Computed values

| crystal | case | method | remark | result |
|---|---|---|---|---|
| clean Cu(111) surface | reaction C7H5O2* → C7H5O* + O* at a full inhibitor layer of benzoic acid (bound by PhCOOH → C7H5O2* + ½ H2; 5.4 per nm²), cell footprint 1.48 nm² | optB88-vdW//r2SCAN+rVV10 | r2SCAN+rVV10 missed its lab check on layers' densities and losses; other bonds change too | E_a 2.38 eV |
| clean NiSi(010) (Pnma setting, b the shortest axis) | reaction MoO2Cl2 → MoO2Cl* + Cl*, cell footprint 1.13 nm² | optB88-vdW//r2SCAN+rVV10 | r2SCAN+rVV10 missed its lab check on barriers; a higher saddle may lie on the way; a structure isn't fully relaxed; includes a rearrangement of the surface; its electronic state is in doubt; the adsorbed molecule has a nearly broken bond; the path was followed in a higher electronic state; the saddle may be that of another motion; the slab has a lower form | E_a from the adsorbed state 1.16 eV |
| Cu2O(100) with 5.6 bridging OH per nm² (a model of copper's native oxide), carrying the product of Mo(cht)(CO)3 → Mo(cht)(CO)2* + CO | reaction Mo(cht)(CO)2* + H2 → Mo(cht)(CO)(H2)* + CO, cell footprint 1.43 nm² | rev-vdW-DF2//r2SCAN+rVV10 | not checked against measurements; an unconfirmed saddle; the adsorbed and transition states count from slightly different forms of the surface | E_a from the adsorbed state 1.22 eV |
| NH-covered TiN(111) with one group on every site that the next nitrogen layer would occupy | reaction N-H* + Ru(dmbd)(CO)3 → N-Ru(CO)3(dmbd·H)* (Ru(dmbd)(CO)3 = tricarbonyl(2,3-dimethylbutadiene)ruthenium), cell footprint 0.93 nm² | rev-vdW-DF2//r2SCAN+rVV10 | r2SCAN+rVV10 missed its lab check on barriers; a structure isn't fully relaxed; crowded by its periodic images; the path was followed in a higher electronic state | E_a from the adsorbed state 2.12 eV; transition-state energy referenced to the reactants at infinite separation 1.57 eV |
| amorphous HfO2 with 6.7 OH per nm², carrying the product of Mo(cht)(CO)3 → Mo(cht)(CO)2* + CO | reaction Mo(cht)(CO)2* + H2 → MoH(CO)2(cht·H)*, 1.19 nm² cell | optB88-vdW//r2SCAN+rVV10 | not checked against measurements; a barrierless path may exist; a lower path may exist; one patch of a glass that a learned potential made; the precursor's own reaction is doubtful; the reference surface relaxed to a lower form; the saddle may be that of another motion; the surface rearranged as it relaxed | E_a from the adsorbed state 1.58 eV; transition-state energy referenced to the reactants at infinite separation 1.45 eV |
| bare cubic TaN(100), distorted | reaction C2H3O2* → CH3* + CO2 at a full inhibitor layer of acetic acid (bound by AcOH → C2H3O2* + ½ H2; 5.2 per nm²), cell footprint 1.54 nm² | RPBE//r2SCAN+rVV10 | r2SCAN+rVV10 missed its lab check on layers' densities and losses; a higher saddle may lie on the way; the ideal slab's distortion is peculiar to this cell | E_a 2.90 eV |
| β-Si3N4(0001) with 6.0 OH and 6.0 NH per nm², carrying the product of O-H* + Ru(EtCp)(dmpd) → O-Ru(EtCp)* + Hdmpd | reaction Ru(EtCp)* + H2 → RuH* + EtCpH, cell footprint 1.50 nm² | r2SCAN+rVV10 | not checked against measurements; a lower path may exist; includes a rearrangement of the surface; the reference surface relaxed to a lower form; the slab has a lower form | E_a from the adsorbed state 1.47 eV |
| amorphous Ta2O5 surface with an OH density of 4.7 nm⁻² | reaction Ru(PhEt)(Et-chd) → RuC8H12* + C8H10* (and then C8H10 leaves to the gas; Ru(PhEt)(Et-chd) = (1-ethyl-1,4-cyclohexadiene)(ethylbenzene)ruthenium), cell footprint 1.27 nm² | rev-vdW-DF2//r2SCAN+rVV10 | r2SCAN+rVV10 missed its lab check on barriers; a lower path may exist; crowded by its periodic images; one patch of a glass that a learned potential made; the saddle may be that of another motion; the slab has a lower form | E_a from the adsorbed state 1.71 eV; transition-state energy referenced to the reactants at infinite separation 0.46 eV |